Simulation summary

| Compound | System | Theory | Remark | Result |
|---|---|---|---|---|
| clean (10-10) surface of GaN | surface Ga atom (bonded to 3 N, and to C of the adsorbate; 0.2 Å above the adsorbate-free surface's top heavy atom) beside reacted SiHMe3 (split into C2H7Si (on N) and CH3 (on Ga)), at a coverage of 1.01/nm² | HSE06 ΔSCF on r2SCAN+rVV10 geometries | its lab check passed, but had no case like this; other products may be lower | Ga 2p3/2 CLS relative to the substrate component 0.32 eV |
| beta-Ga2O3 (010) (clean surface) | surface Ga atom (bonded to 5 O; 1.7 Å below the adsorbate-free surface's top heavy atom) beside reacted SiCl4 (split into Cl2Si (on O) and 2 × Cl (on Ga)), at a coverage of 0.73/nm² | PBEsol ΔSCF on r2SCAN+rVV10 geometries | its lab check passed, but had no case like this; the surface is metastable, as it has a lower form; other products may be lower | Ga 2p3/2 CLS relative to the substrate component 0.80 eV |
| clean (110) surface of GaAs | surface Ga atom (bonded to 3 As, and to N of the adsorbate; 0.2 Å below the adsorbate-free surface's top heavy atom) beside intact adsorbed HfCp(NMe2)3, at a coverage of 0.74/nm² | PBEsol ΔSCF on r2SCAN+rVV10 geometries | its lab check passed, but had no case like this | Ga 2p3/2 CLS relative to the substrate component -0.11 eV |
| amorphous HfO2 bearing 6.7 fluorine atoms per square nanometer | Ga atom (bonded to 3 C, and to O of the surface) of intact adsorbed GaMe3, at a coverage of 0.84/nm² | r2SCAN ΔSCF on r2SCAN+rVV10 geometries | not checked against measurements; one small patch, and a learned potential made the glass; the surface is metastable, as it has a lower form | Ga 2p3/2 binding energy shift relative to Ga bonded to 3 C in gas-phase trimethylgallium -0.78 eV; initial-state Ga 2p3/2 binding energy shift vs. Ga bonded to 3 C in gas-phase GaMe3 0.58 eV; final-state effect on the Ga 2p3/2 core-level binding-energy shift relative to Ga bonded to 3 C in gas-phase Ga(CH3)3 -1.36 eV |
| α-cristobalite SiO2(101) surface with 4.9 single silanol groups per nm² | Ga atom (in C2H6GaN; bonded to N, and to 2 O of the surface) of the adsorbed product of the step O-Ga(NMe2)2* + H → O-Ga(NMe2)* + HNMe2 (earlier: Ga(NMe2)3 monomer binds at O-H and loses NMe2 as HNMe2), at a coverage of 0.61/nm² | PBEsol ΔSCF on r2SCAN+rVV10 geometries | not checked against measurements; the product may have lower forms; about the mean of a spin-split line | core-level Ga 2p3/2 binding-energy shift (relative to Ga bonded to 3 N in gaseous Ga(NMe2)3) 0.70 eV |
| hydroxylated rutile SnO2(110) slab, 4.7 terminal OH and 4.7 μ-OH per nm² | Ga atom (in C4H10Ga; bonded to 2 C, and to 2 O of the surface) of the adsorbed product of the step O-H* + GaEt3 → O-GaEt2* + C2H6, at a coverage of 0.78/nm² | PBEsol ΔSCF on r2SCAN+rVV10 geometries | not checked against measurements; the product may have lower forms | Ga 2p3/2 core-level shift (CLS) vs. gas-phase TEGa Ga bonded to 3 C -0.80 eV |